Formula; Space group; System; Functional; Remark; Result
triclinic BiSb3Se8; P1; -; MS-PBEl; -; theoretical band-gap energy 0.8 eV
Nb2W3Mo4; P-3m1; -; PET-MAD-S 1.6 (machine-learned potential); -; average volume per atom 16 Å³/atom
TaWS2Se2; -; substitutional Sb impurity at the Se site (Sb_Se) (next to 1 Ta and 2 W) in a sheet, on 1 of 12 sublattice sites; r2SCAN; doubtful; vacuum work function 5.8 eV
HoAu2; I4/mmm; (001) surface, 4.5 Å film; MACE-MPA-0 (machine-learned potential); -; surface energy γ 0.9 J/m^2
tetragonal Ti2CrZn; P4/mmm; -; r2SCAN; -; average volume per atom 15 Å³/atom
triclinic Ta3Nb2TiC6; P1; neutral antisite Ti on the Nb sublattice (Ti_Nb) (site 1 of 2), 24-atom host supercell, chemical potentials taken from the elemental phases; MACE-MPA-0 (machine-learned potential); -; formation energy -0.8 eV
cubic Hf6PtSn; Pm-3; substitutional Ag impurity at the Pt site (Ag_Pt), on 1 of 4 sublattice sites; r2SCAN; -; ΔE_sub 2.3 eV
trigonal Mg6Rh2Pt; P-3m1; substitutional Cu impurity at the Rh site (Cu_Rh), on 1 of 8 sublattice sites; r2SCAN+rVV10; -; average DOS within approximately ±0.4 eV of the Fermi level 0.341 states/eV per atom